Simulation summary

We ran PBEsol on BaAl$_2$B$_2$O$_7$ (space group No. 155) and found that its volume per atom is 14.8 Å^3/atom. When a (10-10) slab of hexagonal NiSe (space group No. 194) (6.3 Å thick) is calculated with LDA, the surface energy γ is 0.70 J m⁻². We ran r²SCAN on Zr2Ti3N5 (space group C2/m) and found that its unit-cell parameter a is 10.32 Å, its b-axis length is 3.108 Å and its lattice parameter c is 7.613 Å. We ran PET-OMAD-S (machine-learned potential) on ordered Na$_{0.5}$Li$_{0.5}$Cl (space group No. 166) and found that its volume per atom is 19.1 Å^3/atom. We ran r²SCAN on a (110) slab of CsCl-type CoTi (4.2 Å thick) (remark: doubtful) and found that its E$_{vac}$ − E$_F$ is 4.17 eV. When a (010) slab of Ta$_2$O$_5$ (space group No. 65) (12.9 Å thick) is calculated with LDA, the theoretical bandgap is 0.85 eV. In the lab, bulk Ta2O5 (phase not stated) shows a band gap of 4.2 eV (300 K). When a (11-20) slab of Mg$_2$PCl (space group No. 187) (6.7 Å thick) is calculated with r²SCAN, the electron affinity χ is 2.93 eV. When a (110) slab of L21 Ni$_2$MnSn (6.4 Å thick) is calculated with PBE, the surface energy γ is 1.25 J m⁻². We ran PBEsol on Sn substituting for Ga in Y2ScGaN4 (space group R3m) (1 in 4) and found that its substitution energy E$_{sub}$ is 0.47 eV. We ran LDA on a neutral oxygen-site vacancy (10-fold site) in ordered Hf$_{0.5}$Zr$_{0.5}$O$_2$ (space group No. 115) (48-atom supercell at +2.4% (001) epitaxial strain) and found that its average nearest-neighbor outward relaxation at the defect site is -0.051 Å and its max. displacement of host atoms is 0.269 Å. When a (010) slab of Na$_2$MnCl$_4$ (space group No. 55) (12.0 Å thick) is calculated with revPBE, the magnetic moment is 0.71 Bohr magnetons per atom. When Tl2ClBr (space group R-3m) is calculated with PET-MAD-S 1.6 (machine-learned potential) (remark: without LO-TO splitting), the highest-frequency Γ mode without LO–TO splitting is 121 1/cm.